When Ag segregated to the Σ3 (111)[1-10] symmetric tilt GB in body-centred cubic W (substituting for W, 5.75 solute atoms per nm²) is calculated with PBEsol + spin-orbit coupling + Landauer transport (remark: the same calculation in r2SCAN missed its lab check on pure metals' clean boundaries; may not be converged), the added area-specific resistance vs. the undoped boundary is 0.45 fΩ m², the resistance-area product is 1.90 fΩ m², the electron reflection coefficient R (mean) is 60.1 % and the area-normalized Landauer conductance is 0.3169 ×10¹⁵ S/m². When Mg substituting for Al at the Σ3 (111)[1-10] symmetric tilt grain boundary in CsCl-type NiAl (7.04 solute atoms per nm²) is calculated with PBEsol + Landauer transport (remark: the same calculation in r2SCAN missed its lab check on pure metals' clean boundaries; may not be converged), the added area-specific resistance vs. the undoped boundary is 0.617 fΩ m², the resistance-area product is 1.30 fΩ m², the electron reflection coefficient R (mean) is 58.4 % and the area-normalized Landauer conductance is 0.4506 ×10¹⁵ S/m². When Mn-for-Ni substitution at the (111) twin boundary of MnP-structure NiSi (0.88 solute atoms per nm²) is calculated with PBEsol + Landauer transport (remark: the same calculation in r2SCAN missed its lab check on pure metals' clean boundaries; what a magnetic solute adds depends strongly on the functional; may not be converged), the added area-specific resistance vs. the undoped boundary is 0.1 fΩ m², the resistance-area product is 1.58 fΩ m², the electron reflection coefficient R (mean) is 49.5 % and the area-normalized Landauer conductance is 0.3140 ×10¹⁵ S/m². When Ti substituting for Si at the Σ9 (221)[1-10] symmetric tilt grain boundary of fluorite CoSi2 (0.79 solute atoms per nm²) is calculated with r²SCAN + Landauer transport (remark: this method missed its lab check on pure metals' clean boundaries; may not be converged), the added area-specific resistance vs. the undoped boundary is 0.62 fΩ m², the resistance-area product is 2.60 fΩ m², the electron reflection coefficient R (mean) is 67.9 % and the area-normalized Landauer conductance is 0.2611 ×10¹⁵ S/m². When Si at the Σ9 (114)[1-10] symmetric tilt grain boundary in fcc Ir (substituting for Ir, 0.8 solute atoms per nm²) is calculated with r²SCAN + Landauer transport (remark: this method missed its lab check on pure metals' clean boundaries; a lower structure may exist; may not be converged), the added area-specific resistance vs. the undoped boundary is 0.027 fΩ m², the resistance-area product is 0.577 fΩ m², the electron reflection coefficient R (mean) is 54.1 % and the area-normalized Landauer conductance is 0.9379 ×10¹⁵ S/m². We ran PBEsol + Landauer transport on the fcc Rh Σ11 (113)[1-10] symmetric tilt GB with Sn at the boundary (substituting for Rh, 8.35 solute atoms per nm²) (remark: the same calculation in r2SCAN missed its lab check on pure metals' clean boundaries; may not be converged) and found that its added area-specific resistance vs. the undoped boundary is 0.549 fΩ m², its resistance-area product is 0.750 fΩ m², its electron reflection coefficient R (mean) is 63.8 % and its area-normalized Landauer conductance is 0.8499 ×10¹⁵ S/m².